Relaxed structures from a DFT study of Cr on Si's site at the Si core of the basal 90° Shockley partial in SiC (P63mc)

They can include metastable forms and reference structures, such as a clean host or a free molecule. Learned potentials proposed many of the starting structures, and made any amorphous part.

The defect in the dipole's cell (C448CrSi447, charge +1, net moment 3 μB), relaxed in r2SCAN:
896
Lattice="19.5304 -20.1947 -1.4829 17.7455 20.1947 1.5496 0 0 12.3107" pbc="T T T"
C 7.009 -2.978 -0.084
Si 5.33 -2.253 -0.102
C 19.095 -17.97 -0.025
Si 20.898 -17.346 -0.029
C 20.98 -15.452 -0.007
C 15.685 -15.421 -0.003
Si 17.463 -14.798 0
Si 22.775 -14.829 -0.002
C 17.498 -12.907 0.017
C 22.813 -12.923 0.023
Si 15.737 -12.271 0.019
Si 21.041 -12.287 0.022
Si 26.388 -12.319 0.044
C 10.429 -10.413 0.026
C 15.736 -10.394 0.036
C 21.051 -10.392 0.039
C 26.398 -10.401 0.049
Si 13.963 -9.774 0.036
Si 19.272 -9.759 0.041
Si 24.618 -9.754 0.046
C 8.648 -7.95 0.005
Si 10.42 -7.353 0.038
C 31.805 -5.314 0.031
Si 6.933 -4.851 -0.032
Si 28.171 -4.596 0.037
C 33.715 -2.804 0.004
C 28.152 -2.614 0.013
Si 31.942 -2.155 -0.005
C 13.941 -7.897 0.052
C 19.25 -7.863 0.058
C 24.613 -7.836 0.059
C 29.971 -7.83 0.05
Si 15.696 -7.256 0.06
Si 21.022 -7.232 0.061
Si 26.396 -7.189 0.06
C 10.412 -5.506 0.062
C 15.645 -5.373 0.082
C 20.97 -5.339 0.079
C 26.378 -5.265 0.069
Si 12.138 -4.816 0.083
Si 17.393 -4.726 0.085
Si 22.739 -4.696 0.084
C 12.084 -2.932 0.13
C 17.28 -2.834 0.106
C 22.63 -2.798 0.109
Si 15.483 -2.218 0.119
Si 20.797 -2.186 0.106
Si 26.2 -2.121 0.08
C 15.259 -0.333 0.146
C 20.588 -0.302 0.126
C 25.731 -0.291 0.096
Si 18.775 0.324 0.12
Si 24.003 0.378 0.144
Si 10.319 -2.407 0.156
Si 13.43 0.279 0.194
C 9.897 -0.573 0.452
C 8.308 -0.558 1.101
C 4.433 -2.875 1.449
Si 7.888 -2.391 1.441
C 2.925 -0.318 1.417
C 29.471 -0.19 1.43
Si 4.756 0.292 1.368
C 4.935 2.183 1.432
Si 6.777 2.766 1.438
Si 18.244 -17.33 1.517
C 23.655 -15.473 1.533
C 18.326 -15.44 1.534
Si 14.836 -14.77 1.541
Si 20.11 -14.811 1.536
Si 7.766 -7.348 1.538
C 7.778 -5.493 1.521
C 30.978 -2.752 1.545
Si 2.709 -2.214 1.454
Si 34.659 -2.186 1.536
Si 29.178 -2.092 1.535
C 34.86 -0.29 1.505
Si 36.675 0.334 1.51
Si 31.387 0.415 1.49
C 31.568 2.288 1.527
Si 33.358 2.89 1.531
Si 28.161 3.022 1.535
C 6.819 4.674 1.494
Si 10.429 10.432 1.542
C 15.798 12.31 1.532
C 21.099 12.284 1.534
Si 17.583 12.932 1.529
Si 22.871 12.888 1.535
Si 12.239 12.971 1.53
C 17.64 14.826 1.509
C 22.906 14.764 1.512
Si 14.092 15.486 1.509
Si 19.432 15.452 1.503
C 19.547 17.35 1.473
Si 17.804 17.995 1.477
C 14.856 -12.891 1.556
C 20.15 -12.913 1.557
C 25.487 -12.948 1.576
Si 13.092 -12.264 1.558
Si 18.383 -12.28 1.559
Si 23.712 -12.298 1.567
C 13.088 -10.401 1.571
C 18.388 -10.393 1.576
C 23.724 -10.392 1.581
Si 11.313 -9.802 1.568
Si 16.614 -9.761 1.578
Si 21.942 -9.756 1.581
Si 27.29 -9.755 1.591
C 11.302 -7.942 1.577
C 16.588 -7.873 1.596
C 21.928 -7.851 1.597
C 27.294 -7.825 1.596
Si 13.054 -7.294 1.593
Si 18.352 -7.241 1.6
Si 23.707 -7.214 1.601
Si 29.078 -7.184 1.588
C 13.019 -5.422 1.618
C 18.297 -5.354 1.619
C 23.668 -5.312 1.617
C 29.09 -5.247 1.577
Si 9.541 -4.916 1.602
Si 14.752 -4.75 1.626
Si 20.055 -4.714 1.622
Si 25.448 -4.654 1.622
Si 30.917 -4.666 1.569
C 19.939 -2.821 1.641
Si 18.128 -2.201 1.646
Cr 26.751 0.433 1.583
C 10.511 2.085 1.647
C 15.943 2.202 1.644
C 21.261 2.23 1.633
C 26.45 2.395 1.601
Si 12.306 2.768 1.645
Si 17.705 2.838 1.632
Si 22.996 2.881 1.628
C 12.238 4.671 1.602
C 17.618 4.726 1.605
C 22.928 4.762 1.601
C 28.187 4.869 1.556
Si 8.627 5.284 1.56
Si 14.022 5.33 1.599
Si 19.381 5.366 1.6
Si 24.67 5.428 1.592
Si 29.95 5.46 1.551
C 8.635 7.216 1.554
C 13.993 7.238 1.576
C 19.341 7.258 1.579
C 24.647 7.298 1.576
C 29.956 7.324 1.566
Si 12.204 7.861 1.568
Si 17.559 7.879 1.575
Si 22.871 7.895 1.576
Si 28.181 7.927 1.568
C 12.206 9.776 1.55
C 17.55 9.771 1.556
C 22.857 9.766 1.561
Si 15.776 10.407 1.551
Si 21.089 10.397 1.555
Si 26.397 10.383 1.566
C 9.556 -3.086 1.666
C 14.653 -2.858 1.656
C 25.371 -2.745 1.654
Si 12.868 -2.259 1.678
Si 23.5 -2.156 1.651
C 17.927 -0.316 1.66
C 23.254 -0.275 1.701
Si 16.11 0.309 1.675
Si 21.436 0.34 1.67
C 12.579 -0.377 1.76
Si 10.706 0.186 1.891
Si 7.491 0.207 2.748
C 5.616 -0.36 2.878
Si 20.9 -17.345 3.049
Si 6.933 -4.851 3.045
C 7.008 -2.978 2.993
Si 5.33 -2.253 2.976
C 32.22 -0.261 3.015
Si 2.068 0.321 2.965
Si 34.033 0.353 3.043
Si 28.96 0.579 3.016
C 7.684 2.104 2.968
C 2.236 2.212 2.987
Si 4.054 2.825 2.979
Si 5.929 5.33 3.034
C 14.97 14.843 3.049
C 20.286 14.808 3.047
Si 22.068 15.423 3.042
Si 16.775 15.465 3.044
C 16.884 17.365 3.021
C 19.099 -17.969 3.053
C 20.982 -15.452 3.071
C 15.69 -15.421 3.075
Si 17.465 -14.797 3.077
Si 22.776 -14.828 3.076
C 17.499 -12.906 3.095
C 22.813 -12.923 3.1
Si 15.738 -12.271 3.098
Si 21.042 -12.287 3.1
Si 26.388 -12.319 3.122
C 10.429 -10.411 3.104
C 15.736 -10.393 3.113
C 21.052 -10.391 3.117
C 26.398 -10.401 3.127
Si 13.963 -9.774 3.113
Si 19.273 -9.759 3.118
Si 24.618 -9.753 3.124
C 8.647 -7.949 3.083
C 13.941 -7.897 3.13
C 19.251 -7.862 3.135
C 24.615 -7.834 3.137
C 29.972 -7.83 3.129
Si 10.419 -7.353 3.116
Si 15.696 -7.256 3.137
Si 21.023 -7.231 3.139
Si 26.398 -7.188 3.138
C 10.411 -5.506 3.139
C 26.387 -5.265 3.149
C 31.809 -5.317 3.108
Si 28.186 -4.605 3.121
C 33.726 -2.81 3.081
C 28.192 -2.641 3.102
Si 31.96 -2.156 3.074
C 34.199 2.241 3.065
C 28.998 2.399 3.087
Si 9.545 2.691 3.138
Si 30.777 2.961 3.08
C 9.528 4.625 3.117
C 14.938 4.71 3.144
C 20.281 4.738 3.142
C 25.558 4.823 3.13
C 30.809 4.822 3.09
Si 11.321 5.294 3.131
Si 16.711 5.353 3.139
Si 22.034 5.383 3.137
Si 27.303 5.472 3.099
C 11.311 7.218 3.109
C 16.672 7.252 3.117
C 21.998 7.267 3.117
C 27.298 7.33 3.105
Si 9.53 7.861 3.093
Si 14.885 7.871 3.112
Si 20.221 7.884 3.114
Si 25.521 7.916 3.111
C 9.536 9.785 3.082
C 14.882 9.772 3.092
C 20.208 9.768 3.096
C 25.511 9.775 3.105
Si 13.104 10.414 3.086
Si 18.438 10.404 3.091
Si 23.737 10.388 3.097
C 13.124 12.328 3.07
C 18.456 12.3 3.071
C 23.738 12.26 3.079
Si 14.918 12.944 3.067
Si 20.233 12.919 3.069
C 15.645 -5.373 3.16
C 20.971 -5.339 3.156
Si 12.138 -4.816 3.161
Si 17.393 -4.726 3.162
Si 22.74 -4.694 3.16
C 12.083 -2.932 3.207
C 17.28 -2.834 3.183
C 22.63 -2.799 3.181
Si 10.319 -2.407 3.233
Si 15.483 -2.218 3.196
Si 20.8 -2.189 3.181
Si 26.29 -2.09 3.189
C 15.259 -0.333 3.223
C 20.592 -0.305 3.197
Si 18.779 0.323 3.194
Si 24.152 0.4 3.211
C 13.248 2.171 3.196
C 18.614 2.215 3.173
C 23.891 2.268 3.169
Si 15.022 2.818 3.178
Si 20.364 2.852 3.167
Si 25.599 2.951 3.15
C 26.072 -0.2 3.342
Si 13.429 0.279 3.272
C 9.896 -0.573 3.53
C 8.308 -0.558 4.178
Si 4.755 0.292 4.446
C 4.432 -2.875 4.527
Si 7.888 -2.391 4.519
Si 2.708 -2.214 4.532
C 2.923 -0.318 4.495
C 29.657 -0.211 4.493
C 4.935 2.183 4.51
Si 6.777 2.766 4.516
C 17.997 19.892 4.53
Si 18.247 -17.33 4.596
C 23.655 -15.473 4.611
C 18.328 -15.44 4.612
Si 14.837 -14.768 4.618
Si 20.111 -14.811 4.614
C 14.858 -12.889 4.634
C 20.15 -12.913 4.635
Si 13.093 -12.264 4.636
Si 18.384 -12.28 4.637
Si 23.712 -12.298 4.645
C 13.088 -10.401 4.649
Si 11.313 -9.801 4.646
Si 7.765 -7.348 4.616
C 7.778 -5.493 4.599
Si 30.927 -4.672 4.649
C 31.004 -2.767 4.626
Si 34.666 -2.187 4.615
Si 29.219 -2.081 4.612
C 34.871 -0.291 4.585
Si 36.68 0.334 4.589
Si 31.447 0.393 4.565
C 31.59 2.279 4.605
Si 33.368 2.89 4.61
Si 28.162 3.041 4.647
C 6.819 4.674 4.572
C 28.182 4.879 4.634
Si 8.626 5.284 4.638
Si 29.95 5.463 4.634
C 8.636 7.217 4.631
C 29.955 7.327 4.644
Si 12.205 7.861 4.646
Si 28.18 7.929 4.645
C 12.207 9.776 4.628
C 17.55 9.771 4.633
C 22.857 9.767 4.638
Si 10.43 10.432 4.62
Si 15.776 10.406 4.628
Si 21.088 10.398 4.632
Si 26.396 10.384 4.643
C 15.798 12.31 4.609
C 21.098 12.284 4.612
Si 17.583 12.931 4.606
Si 22.87 12.889 4.613
Si 12.24 12.969 4.607
C 17.64 14.825 4.586
C 22.906 14.765 4.59
Si 14.096 15.483 4.586
Si 19.432 15.452 4.58
C 19.548 17.35 4.55
Si 17.805 17.995 4.554
C 25.487 -12.948 4.654
C 18.388 -10.392 4.654
C 23.724 -10.392 4.659
Si 16.614 -9.761 4.656
Si 21.942 -9.756 4.659
Si 27.291 -9.754 4.67
C 11.302 -7.942 4.655
C 16.588 -7.873 4.673
C 21.929 -7.851 4.675
C 27.296 -7.825 4.675
Si 13.054 -7.294 4.67
Si 18.352 -7.241 4.677
Si 23.707 -7.213 4.678
Si 29.08 -7.184 4.669
C 13.019 -5.422 4.696
C 18.297 -5.354 4.696
C 23.67 -5.31 4.692
C 29.096 -5.248 4.661
Si 9.541 -4.916 4.679
Si 14.752 -4.75 4.703
Si 20.055 -4.714 4.699
Si 25.45 -4.65 4.693
C 9.556 -3.086 4.744
C 14.652 -2.858 4.733
C 19.939 -2.821 4.716
C 25.371 -2.741 4.715
Si 18.129 -2.202 4.721
Si 23.507 -2.156 4.715
C 17.928 -0.316 4.734
C 23.289 -0.273 4.736
Si 21.454 0.341 4.722
C 10.511 2.085 4.725
C 15.943 2.202 4.721
C 21.264 2.229 4.705
C 26.44 2.391 4.719
Si 12.305 2.768 4.722
Si 17.706 2.837 4.708
Si 23 2.878 4.704
C 12.238 4.671 4.679
C 17.618 4.726 4.682
C 22.928 4.76 4.677
Si 14.022 5.33 4.677
Si 19.382 5.366 4.676
Si 24.669 5.431 4.665
C 13.993 7.239 4.654
C 19.341 7.258 4.656
C 24.646 7.301 4.652
Si 17.559 7.879 4.652
Si 22.87 7.896 4.653
Si 12.867 -2.259 4.756
C 12.578 -0.377 4.838
Si 16.111 0.309 4.751
Si 10.705 0.186 4.968
Si 26.669 0.555 4.972
Si 7.49 0.207 5.826
C 5.615 -0.36 5.956
Si 2.067 0.321 6.045
Si 28.841 0.562 5.973
C 7.684 2.104 6.046
C 19.098 -17.97 6.133
Si 20.899 -17.345 6.128
C 20.981 -15.452 6.149
Si 6.933 -4.851 6.123
C 7.008 -2.978 6.071
Si 5.33 -2.253 6.054
C 32.249 -0.267 6.102
Si 34.043 0.351 6.127
C 2.236 2.212 6.066
C 34.206 2.241 6.144
Si 4.054 2.825 6.057
Si 5.929 5.33 6.112
C 13.125 12.327 6.149
C 18.456 12.3 6.149
Si 14.919 12.942 6.145
Si 20.233 12.919 6.147
C 14.972 14.841 6.127
C 20.286 14.808 6.124
Si 22.068 15.423 6.12
Si 16.776 15.464 6.122
C 16.889 17.363 6.099
C 15.69 -15.422 6.152
Si 17.464 -14.798 6.155
Si 22.775 -14.828 6.154
C 17.499 -12.906 6.172
C 22.813 -12.923 6.178
Si 15.738 -12.271 6.175
Si 21.041 -12.287 6.177
Si 26.388 -12.319 6.2
C 10.429 -10.411 6.182
C 15.736 -10.393 6.191
C 21.051 -10.391 6.194
C 26.398 -10.401 6.205
Si 13.963 -9.774 6.191
Si 19.272 -9.759 6.196
Si 24.618 -9.752 6.202
C 8.647 -7.949 6.161
C 13.941 -7.897 6.207
C 19.251 -7.862 6.213
C 24.615 -7.834 6.214
C 29.973 -7.832 6.208
Si 10.419 -7.353 6.194
Si 15.696 -7.256 6.215
Si 21.023 -7.231 6.216
Si 26.398 -7.185 6.215
C 10.412 -5.506 6.217
C 15.645 -5.373 6.237
C 20.971 -5.338 6.233
C 26.384 -5.26 6.225
C 31.812 -5.321 6.19
Si 12.138 -4.816 6.239
Si 17.393 -4.726 6.239
Si 22.74 -4.693 6.234
Si 28.179 -4.588 6.195
C 33.734 -2.814 6.16
C 28.174 -2.605 6.169
Si 31.972 -2.158 6.155
C 18.613 2.215 6.248
C 29.023 2.408 6.151
Si 9.545 2.691 6.216
Si 20.364 2.851 6.241
Si 25.568 2.981 6.242
Si 30.776 2.958 6.151
C 9.528 4.625 6.195
C 14.938 4.71 6.221
C 20.28 4.737 6.218
C 25.547 4.838 6.21
C 30.817 4.825 6.165
Si 11.321 5.294 6.208
Si 16.711 5.353 6.216
Si 22.033 5.383 6.212
Si 27.299 5.479 6.178
C 11.311 7.218 6.186
C 16.673 7.252 6.194
C 21.998 7.268 6.194
C 27.296 7.334 6.183
Si 9.531 7.861 6.171
Si 14.885 7.871 6.19
Si 20.22 7.884 6.192
Si 25.519 7.918 6.189
C 9.537 9.785 6.16
C 14.882 9.772 6.17
C 20.207 9.768 6.174
C 25.51 9.776 6.183
Si 13.105 10.413 6.164
Si 18.438 10.404 6.169
Si 23.737 10.389 6.175
C 23.738 12.261 6.157
C 12.083 -2.932 6.285
C 17.279 -2.834 6.259
C 22.632 -2.796 6.251
Si 10.319 -2.407 6.311
Si 15.483 -2.218 6.273
Si 20.801 -2.187 6.253
Si 26.228 -2.079 6.268
C 15.258 -0.333 6.299
C 20.602 -0.302 6.261
Si 13.429 0.279 6.349
Si 18.782 0.324 6.264
Si 24.061 0.37 6.317
C 13.248 2.171 6.273
C 23.872 2.26 6.252
Si 15.022 2.818 6.255
C 25.846 -0.226 6.426
C 9.896 -0.573 6.607
C 8.308 -0.558 7.256
C 29.636 -0.201 7.517
Si 4.755 0.292 7.524
C 4.432 -2.875 7.605
Si 7.888 -2.391 7.597
Si 2.708 -2.214 7.611
C 2.923 -0.318 7.574
Si 31.415 0.389 7.621
C 4.935 2.183 7.588
Si 6.777 2.766 7.594
C 6.819 4.674 7.649
C 19.548 17.35 7.629
Si 17.805 17.995 7.633
C 17.996 19.892 7.612
Si 18.242 -17.331 7.674
C 23.655 -15.473 7.689
C 18.326 -15.441 7.69
Si 14.834 -14.771 7.693
Si 20.11 -14.812 7.692
C 14.857 -12.891 7.711
C 20.15 -12.913 7.712
C 25.487 -12.948 7.731
Si 13.092 -12.265 7.712
Si 18.383 -12.281 7.714
Si 23.711 -12.298 7.722
C 13.088 -10.402 7.727
C 18.388 -10.393 7.731
C 23.724 -10.392 7.736
Si 11.313 -9.802 7.724
Si 16.614 -9.761 7.733
Si 21.941 -9.757 7.737
Si 27.291 -9.754 7.746
C 11.302 -7.942 7.733
Si 7.766 -7.348 7.693
Si 13.054 -7.294 7.748
Si 29.079 -7.18 7.744
C 7.778 -5.493 7.676
C 29.092 -5.242 7.734
Si 30.923 -4.667 7.725
C 30.996 -2.764 7.699
Si 34.664 -2.187 7.696
Si 29.209 -2.06 7.675
C 34.866 -0.291 7.675
Si 36.677 0.334 7.673
C 31.59 2.276 7.677
Si 33.364 2.887 7.684
Si 28.166 3.036 7.695
C 28.18 4.878 7.706
Si 8.626 5.284 7.715
Si 24.662 5.438 7.745
Si 29.95 5.461 7.706
C 8.636 7.216 7.709
C 13.993 7.238 7.731
C 19.341 7.258 7.733
C 24.644 7.305 7.732
C 29.955 7.326 7.721
Si 12.205 7.861 7.723
Si 17.559 7.879 7.73
Si 22.868 7.898 7.731
Si 28.18 7.929 7.723
C 12.207 9.776 7.706
C 17.55 9.771 7.711
C 22.856 9.768 7.716
Si 10.43 10.431 7.699
Si 15.776 10.406 7.706
Si 21.088 10.398 7.71
Si 26.396 10.384 7.721
C 15.798 12.31 7.688
C 21.098 12.285 7.69
Si 17.583 12.931 7.685
Si 22.87 12.889 7.69
Si 12.242 12.968 7.687
C 17.64 14.825 7.665
C 22.906 14.765 7.667
Si 14.099 15.481 7.665
Si 19.432 15.452 7.659
C 16.588 -7.873 7.751
C 21.927 -7.852 7.752
C 27.295 -7.825 7.751
Si 18.352 -7.241 7.755
Si 23.705 -7.215 7.755
C 13.019 -5.422 7.773
C 18.296 -5.354 7.774
C 23.664 -5.314 7.77
Si 9.541 -4.915 7.757
Si 14.753 -4.75 7.781
Si 20.054 -4.714 7.775
Si 25.443 -4.656 7.771
C 9.556 -3.086 7.821
C 14.653 -2.858 7.811
C 19.939 -2.82 7.79
C 25.351 -2.756 7.796
Si 12.868 -2.259 7.833
Si 18.128 -2.201 7.797
Si 23.486 -2.162 7.799
C 17.928 -0.315 7.806
C 23.222 -0.282 7.838
Si 16.111 0.31 7.826
Si 21.42 0.339 7.813
C 10.511 2.085 7.803
C 15.942 2.202 7.797
C 21.252 2.229 7.787
C 26.431 2.398 7.778
Si 12.306 2.768 7.8
Si 17.704 2.837 7.784
Si 22.986 2.88 7.782
C 12.238 4.671 7.757
C 17.618 4.726 7.759
C 22.923 4.762 7.756
Si 14.022 5.33 7.755
Si 19.381 5.366 7.753
C 12.58 -0.377 7.915
Si 10.706 0.186 8.046
Si 26.624 0.552 7.984
Si 7.491 0.207 8.903
C 5.616 -0.36 9.034
Si 28.807 0.56 8.977
C 7.008 -2.978 9.149
Si 5.33 -2.253 9.131
Si 2.067 0.321 9.123
C 7.684 2.104 9.123
C 2.235 2.212 9.144
Si 4.053 2.825 9.136
C 19.094 -17.97 9.211
Si 20.897 -17.346 9.205
C 20.98 -15.452 9.227
C 15.686 -15.423 9.229
Si 17.462 -14.799 9.231
Si 22.775 -14.829 9.231
C 17.498 -12.907 9.25
C 8.647 -7.949 9.238
Si 6.933 -4.851 9.201
C 33.723 -2.809 9.239
C 28.161 -2.611 9.239
Si 31.954 -2.154 9.23
C 32.201 -0.261 9.186
Si 34.017 0.353 9.209
C 34.199 2.24 9.222
C 29.008 2.399 9.211
Si 30.767 2.952 9.215
C 30.812 4.821 9.239
Si 5.929 5.33 9.19
Si 9.53 7.861 9.249
C 9.537 9.784 9.238
C 14.882 9.772 9.248
Si 13.105 10.413 9.243
Si 18.437 10.404 9.247
C 13.125 12.327 9.228
C 18.455 12.3 9.227
C 23.738 12.261 9.234
Si 14.919 12.942 9.224
Si 20.233 12.919 9.225
C 14.972 14.841 9.208
C 20.286 14.808 9.202
Si 22.068 15.423 9.198
Si 16.776 15.465 9.201
C 16.888 17.364 9.179
C 22.813 -12.923 9.255
Si 15.737 -12.271 9.252
Si 21.041 -12.288 9.255
Si 26.388 -12.319 9.277
C 10.429 -10.413 9.259
C 15.736 -10.394 9.268
C 21.051 -10.392 9.272
C 26.398 -10.401 9.282
Si 13.963 -9.774 9.269
Si 19.272 -9.76 9.274
Si 24.618 -9.753 9.279
C 13.941 -7.897 9.285
C 19.249 -7.863 9.291
C 24.614 -7.836 9.291
C 29.971 -7.829 9.285
Si 10.42 -7.354 9.271
Si 15.697 -7.256 9.293
Si 21.021 -7.233 9.294
Si 26.397 -7.19 9.291
C 10.412 -5.506 9.295
C 15.646 -5.373 9.315
C 20.967 -5.34 9.311
C 26.382 -5.269 9.3
C 31.807 -5.317 9.268
Si 12.139 -4.816 9.316
Si 17.394 -4.726 9.317
Si 22.735 -4.698 9.313
Si 28.174 -4.59 9.268
C 17.282 -2.833 9.338
C 22.618 -2.803 9.333
Si 20.79 -2.187 9.333
Si 26.22 -2.095 9.333
C 20.571 -0.304 9.345
Si 18.768 0.324 9.345
C 18.607 2.215 9.327
C 23.868 2.262 9.327
Si 9.545 2.691 9.293
Si 15.023 2.817 9.333
Si 20.356 2.853 9.32
Si 25.566 2.979 9.305
C 9.528 4.625 9.273
C 14.938 4.709 9.299
C 20.277 4.738 9.297
C 25.546 4.836 9.285
Si 11.321 5.294 9.286
Si 16.712 5.353 9.294
Si 22.03 5.385 9.291
Si 27.299 5.474 9.253
C 11.311 7.218 9.264
C 16.673 7.252 9.272
C 21.997 7.269 9.272
C 27.295 7.331 9.261
Si 14.886 7.871 9.267
Si 20.219 7.885 9.27
Si 25.519 7.918 9.267
C 20.207 9.768 9.252
C 25.511 9.776 9.261
Si 23.737 10.389 9.253
C 12.084 -2.932 9.363
Si 10.319 -2.407 9.389
Si 15.484 -2.217 9.351
C 15.261 -0.332 9.377
Si 13.431 0.279 9.426
Si 24.028 0.371 9.39
C 13.248 2.171 9.351
C 25.84 -0.232 9.457
C 9.897 -0.573 9.685
C 8.308 -0.558 10.333
C 29.506 -0.181 10.611
Si 4.756 0.292 10.601
C 4.433 -2.875 10.683
Si 7.889 -2.391 10.674
Si 2.709 -2.214 10.688
C 2.925 -0.318 10.651
Si 31.357 0.404 10.699
C 4.935 2.183 10.665
Si 6.777 2.766 10.672
C 6.819 4.674 10.727
C 17.64 14.826 10.744
C 22.906 14.765 10.745
Si 14.094 15.484 10.743
Si 19.432 15.452 10.737
C 19.547 17.35 10.708
Si 17.804 17.995 10.712
C 17.994 19.892 10.693
Si 18.239 -17.331 10.751
C 23.655 -15.473 10.766
C 18.323 -15.441 10.768
Si 14.835 -14.768 10.77
Si 20.109 -14.812 10.769
C 14.857 -12.89 10.788
C 20.149 -12.914 10.79
C 25.487 -12.948 10.809
Si 13.092 -12.266 10.79
Si 18.383 -12.281 10.792
Si 23.711 -12.298 10.8
C 13.088 -10.402 10.804
C 18.388 -10.393 10.809
C 23.724 -10.393 10.814
Si 11.313 -9.802 10.801
Si 16.614 -9.762 10.811
Si 21.941 -9.758 10.814
Si 27.29 -9.754 10.825
C 11.302 -7.942 10.81
C 16.588 -7.873 10.829
C 21.925 -7.854 10.83
C 27.294 -7.825 10.829
Si 7.766 -7.348 10.771
Si 13.054 -7.294 10.826
Si 18.352 -7.241 10.833
Si 23.703 -7.218 10.833
Si 29.077 -7.181 10.821
C 7.778 -5.493 10.754
C 23.66 -5.319 10.848
C 29.086 -5.242 10.811
Si 9.541 -4.916 10.835
Si 25.438 -4.669 10.842
Si 30.914 -4.662 10.801
C 30.974 -2.751 10.776
Si 34.657 -2.186 10.772
Si 29.175 -2.064 10.754
C 34.851 -0.29 10.751
Si 36.67 0.335 10.75
C 31.575 2.281 10.753
C 26.432 2.381 10.844
Si 33.356 2.886 10.759
Si 28.17 3.026 10.764
C 12.238 4.671 10.834
C 17.618 4.726 10.838
C 22.922 4.764 10.833
C 28.178 4.868 10.783
Si 8.627 5.284 10.793
Si 14.022 5.33 10.832
Si 19.381 5.366 10.833
Si 24.662 5.437 10.822
Si 29.948 5.458 10.781
C 8.635 7.216 10.787
C 13.993 7.238 10.809
C 19.341 7.258 10.812
C 24.644 7.304 10.809
C 29.954 7.323 10.798
Si 12.205 7.861 10.801
Si 17.559 7.879 10.808
Si 22.869 7.897 10.809
Si 28.18 7.927 10.801
C 12.206 9.776 10.784
C 17.55 9.771 10.789
C 22.856 9.768 10.794
Si 10.429 10.432 10.776
Si 15.776 10.406 10.784
Si 21.088 10.398 10.788
Si 26.397 10.384 10.799
C 15.798 12.31 10.766
C 21.098 12.284 10.767
Si 17.583 12.932 10.763
Si 22.87 12.888 10.768
Si 12.24 12.971 10.764
C 13.019 -5.422 10.851
C 18.296 -5.354 10.852
Si 14.753 -4.75 10.859
Si 20.055 -4.714 10.855
C 9.556 -3.086 10.899
C 14.653 -2.857 10.888
C 19.939 -2.819 10.875
C 25.338 -2.776 10.857
Si 12.868 -2.259 10.911
Si 18.128 -2.2 10.879
Si 23.476 -2.162 10.874
C 17.927 -0.315 10.892
C 23.191 -0.282 10.907
Si 16.11 0.31 10.908
Si 21.403 0.339 10.886
C 10.511 2.085 10.88
C 15.942 2.202 10.877
C 21.249 2.23 10.862
Si 12.306 2.768 10.877
Si 17.704 2.837 10.864
Si 22.982 2.883 10.859
C 12.58 -0.377 10.993
Si 26.511 0.547 11.029
Si 10.706 0.186 11.123
Si 7.491 0.207 11.981
C 5.617 -0.36 12.111
Si 2.068 0.321 12.199
Si 28.784 0.589 12.152
C 7.684 2.104 12.201
C 2.236 2.212 12.221
Si 4.053 2.825 12.213
C 32.163 -0.258 12.26
Si 34.006 0.355 12.284
C 34.189 2.241 12.3
C 29.016 2.412 12.293
Si 30.769 2.962 12.293
C 30.813 4.825 12.318
Si 5.929 5.33 12.267
Si 27.302 5.468 12.333
C 11.311 7.218 12.342
C 16.672 7.252 12.35
C 27.297 7.326 12.339
Si 9.53 7.861 12.326
Si 14.885 7.871 12.345
Si 20.22 7.884 12.348
Si 25.52 7.915 12.345
C 9.536 9.785 12.315
C 14.882 9.772 12.326
C 20.207 9.768 12.33
C 25.512 9.774 12.339
Si 13.104 10.414 12.32
Si 18.438 10.404 12.324
Si 23.737 10.387 12.33
C 13.124 12.329 12.305
C 18.456 12.3 12.305
C 23.739 12.26 12.312
Si 14.918 12.944 12.302
Si 20.233 12.919 12.302
C 14.97 14.843 12.285
C 20.286 14.808 12.28
Si 22.068 15.423 12.275
Si 16.774 15.466 12.279
C 16.883 17.366 12.256
C 13.248 2.171 12.429
C 18.611 2.215 12.407
C 23.867 2.264 12.397
Si 9.545 2.691 12.371
Si 15.022 2.818 12.411
Si 20.361 2.852 12.401
Si 25.573 2.971 12.392
C 9.528 4.625 12.35
C 14.938 4.71 12.377
C 20.28 4.738 12.376
C 25.549 4.832 12.357
Si 11.321 5.294 12.364
Si 16.711 5.353 12.372
Si 22.032 5.384 12.37
C 21.998 7.268 12.351
C 17.996 19.892 13.766
